{"formula": "orthorhombic CaB3O5(OH)", "sg": "Pna2_1, #33", "case": "(110) facet, terminated by H over O and H, from the bulk band edges", "xc": "r2SCAN meta-GGA", "electron affinity χ [eV]": 1.10}
{"formula": "monoclinic Ni3Sn(PO4)4 (010)", "sg": "Pm, #6", "case": "terminated by O over O and NiSnP2O4, from the bulk band edges", "xc": "r2SCAN meta-GGA", "electron affinity χ [eV]": 6.97}
{"formula": "Ba2SrAs4", "sg": "Fdd2", "case": "(100) surface, ending in As over As and Ba2Sr, from the bulk band edges", "xc": "HSE06 hybrid DFT", "electron affinity χ [eV]": 2.38}
{"formula": "MgHg4S5", "sg": "P3m1", "case": "(11-20) surface, ending in MgHg4S5 over MgHg4S5, from the bulk band edges", "xc": "HSE06 hybrid DFT", "electron affinity χ [eV]": 4.98}
{"formula": "monoclinic Y2CrO6 (110)", "sg": "C2/c, #15", "case": "terminated by O (out of 4 O) over O, Cr, O, 3 O (out of 4 O) and Y, from the bulk band edges", "xc": "r2SCAN meta-GGA", "electron affinity χ [eV]": 6.09}
{"formula": "hexagonal Sr5(PO4)3F (10-10)", "sg": "P6_3/m, #176", "case": "terminated by SrO2 over Sr2O, from the bulk band edges", "xc": "HSE06 hybrid DFT", "electron affinity χ [eV]": -0.22}
{"formula": "ramsdellite TiO2 (100)", "sg": "Pnma, #62", "case": "terminated by O over Ti, from the bulk band edges", "xc": "r2SCAN meta-GGA", "electron affinity χ [eV]": 5.24, "observed": "TiO2 (phase not stated): electron affinity = 3.9 eV"}
{"formula": "monoclinic Ba3MoO6 (100)", "sg": "C2/m, #12", "case": "terminated by 2 O over BaMo, from the bulk band edges", "xc": "HSE06 hybrid DFT", "electron affinity χ [eV]": 2.58}
{"formula": "MgSO4", "sg": "Cmcm", "case": "(111) surface, ending in half a plane of Mg over O, 2 O, S and MgO, from the bulk band edges", "xc": "HSE06 hybrid DFT", "electron affinity χ [eV]": 1.51}
{"formula": "4M-YSeF (10-1)", "case": "terminated by Se over Y (out of YSe) and Se, from the bulk band edges", "xc": "HSE06 hybrid DFT", "electron affinity χ [eV]": 3.48}
{"formula": "CdZnSe2", "sg": "Pnma", "case": "(001) surface, ending in Se over Cd, from the bulk band edges", "xc": "HSE06 hybrid DFT", "electron affinity χ [eV]": 4.40}
{"formula": "tetragonal AlSbO4 (100)", "sg": "I4_1md, #109", "case": "terminated by O over AlSbO2, from the bulk band edges", "xc": "HSE06 hybrid DFT", "electron affinity χ [eV]": 5.63}
{"formula": "orthorhombic Gd2IrO6 (010)", "sg": "P2_12_12_1, #19", "case": "terminated by Gd over O, from the bulk band edges", "xc": "HSE06 hybrid DFT", "electron affinity χ [eV]": 3.01}
{"formula": "triclinic NaAu(CN3S2)2·3H2O (100)", "sg": "P-1, #2", "case": "terminated by HO (out of NSHO2) over 2 H (out of N2H2), 2 N (out of N2H2), NSO (out of NSHO2) and N, from the bulk band edges", "xc": "r²SCAN+rVV10", "electron affinity χ [eV]": 3.59}
{"formula": "monoclinic Ba3MnSb2O9 (001)", "sg": "C2/c, #15", "case": "terminated by half a plane of Mn over O, from the bulk band edges", "xc": "HSE06 hybrid DFT", "electron affinity χ [eV]": 1.23}
{"formula": "layered perovskite Sr2Nb2O7 (150)", "sg": "Cmc2_1, #36", "case": "terminated by SrO2 over Nb, from the bulk band edges", "xc": "HSE06 hybrid DFT", "electron affinity χ [eV]": 3.12}
{"formula": "ZrSi2O6", "sg": "C2/c", "case": "(110) surface, ending in O over ZrO, from the bulk band edges", "xc": "r2SCAN meta-GGA", "electron affinity χ [eV]": 1.84}
{"formula": "monoclinic CaGe(PO4)2 (100)", "sg": "C2/c, #15", "case": "terminated by half a plane of Ca over O, from the bulk band edges", "xc": "r2SCAN meta-GGA", "electron affinity χ [eV]": -0.10}
{"formula": "WMoSe4", "sg": "P-3m1", "case": "(0001) surface, ending in Se over Mo, Se, Se and W, from the bulk band edges", "xc": "HSE06 hybrid DFT", "electron affinity χ [eV]": 3.89}
{"formula": "malayaite (CaSnSiO5)", "case": "(110) facet, terminated by O over CaSiO, from the bulk band edges", "xc": "r2SCAN meta-GGA", "electron affinity χ [eV]": 3.43}
{"formula": "trigonal ordered MgSe0.5S0.5 (10-10)", "sg": "P3m1, #156", "case": "terminated by MgSe over MgS, from the bulk band edges", "xc": "r2SCAN meta-GGA", "electron affinity χ [eV]": 3.29}
{"formula": "triclinic GaV2O5 (01-1)", "sg": "P-1, #2", "case": "terminated by Ga over half a plane of O, O and V, from the bulk band edges", "xc": "HSE06 hybrid DFT", "electron affinity χ [eV]": 4.71}
{"formula": "calcite-type ScBO3 (01-12)", "case": "terminated by half a plane of O over half a plane of BO, half a plane of O and Sc, from the bulk band edges", "xc": "r2SCAN meta-GGA", "electron affinity χ [eV]": 3.54}
{"formula": "AgZn2InS4", "sg": "I-42m", "case": "(101) surface, ending in half a plane of Ag over S, from the bulk band edges", "xc": "r2SCAN meta-GGA", "electron affinity χ [eV]": 4.49}